Cp(ads) + O(ads) → cyclo[CCHCHCHCH](ads) + OH(ads) on the Mo(111) surface | r2SCAN+rVV10//rev-vdW-DF2 (remark: the same calculation in rev-vdW-DF2 missed its lab check; the barrier may be far too high, as the path may not begin at the reactant's lowest pose) | barrier height from the separately adsorbed reactants 1.40 eV
the reaction CCHO* + O* → CCO* + OH* on Ru(10-15) | optB88-vdW//rev-vdW-DF2 (remark: the same calculation in rev-vdW-DF2 missed its lab check) | barrier height from the separately adsorbed reactants 2.21 eV